LiPt$_3$(211) surface in Pm$\bar{3}$m, No. 221 was studied in DFT (PBE), where its surface energy σ equals 1.63 J/m^2.

The (001) surface of marcasite-type RuP2 in Pnnm was studied in r2SCAN+rVV10, where its surface energy σ equals 2.17 J/m^2.

CrB-type HfNi(010) surface (no spin) was studied in r2SCAN meta-GGA, where its surface energy σ equals 1.81 J/m^2.

Within r2SCAN meta-GGA, Ni$_2$Ga$_3$(0001) surface in P$\bar{3}$m1, No. 164 (no spin) is found to have a surface energy σ of 1.61 J/m^2.

Within r2SCAN+rVV10, Ac$_2$TlIn(110) surface in Pm$\bar{3}$m, No. 221 is found to have a surface energy σ of 0.87 J/m^2.

Within DFT (PBE), PaN(331) surface in Fm$\bar{3}$m, No. 225 is found to have a surface energy σ of 2.10 J/m^2.

The (112) surface of Sc3CoC4 in Immm (no spin) was studied in r2SCAN meta-GGA, where its surface energy σ equals 1.67 J/m^2.

The (110) surface of LiLaSn in F-43m was studied in DFT (PBE), where its surface energy σ equals 0.60 J/m^2.

RbPd$_2$P$_2$(103) surface in I4/mmm, No. 139 was studied in r2SCAN meta-GGA, where its surface energy σ equals 0.46 J/m^2.

Within r2SCAN meta-GGA, CdZrMo$_2$S$_6$(0001) surface in P6$_3$/m, No. 176 is found to have a surface energy σ of 0.44 J/m^2.

Within DFT (PBE), WIr$_3$(221) surface in Pm$\bar{3}$m, No. 221 is found to have a surface energy σ of 2.72 J/m^2.

BaPt$_5$(20$\bar{2}$1) surface in P6/mmm, No. 191 was studied in r2SCAN meta-GGA, where its surface energy σ equals 1.47 J/m^2.

The (100) surface of ScCu3 in I4/mmm was studied in r2SCAN meta-GGA, where its surface energy σ equals 1.52 J/m^2.

Within r2SCAN meta-GGA, Li$_2$Sr$_2$Ta$_3$O$_{10}$(103) surface in I4/mmm, No. 139 is found to have a surface energy σ of 1.08 J/m^2.

Within DFT (PBE), CaLa$_3$(211) surface in Pm$\bar{3}$m, No. 221 is found to have a surface energy σ of 0.76 J/m^2.

Within r2SCAN meta-GGA, Ca$_2$Co$_4$Al$_9$Si$_5$(0001) surface in P$\bar{3}$m1, No. 164 (another cut, no spin) is found to have a surface energy σ of 1.33 J/m^2.

Within DFT (PBE), the (0001) surface of ThZn2 in P6/mmm is found to have a surface energy σ of 1.24 J/m^2.

TiGeAs(001) surface in P4/nmm, No. 129 was studied in r2SCAN meta-GGA, where its surface energy σ equals 0.87 J/m^2.

Within r2SCAN+rVV10, BaIrGe$_3$(101) surface in I4mm, No. 107 is found to have a surface energy σ of 1.15 J/m^2.

Within r2SCAN+rVV10, the (10-10) surface of NaBaP in P-62m is found to have a surface energy σ of 0.75 J/m^2.

SrAuPb(100) surface in F$\bar{4}$3m, No. 216 was studied in r2SCAN meta-GGA, where its surface energy σ equals 0.61 J/m^2.

Ba$_2$Ir$_3$PtSn$_4$(100) surface in P4mm, No. 99 was studied in DFT (PBE), where its surface energy σ equals 0.76 J/m^2.

Within r2SCAN+rVV10, RhAsO$_4$(110) surface in I4$_1$md, No. 109 is found to have a surface energy σ of 1.34 J/m^2.

Within r2SCAN meta-GGA, La$_2$NiRu(111) surface in Pm$\bar{3}$m, No. 221 (no spin) is found to have a surface energy σ of 0.83 J/m^2.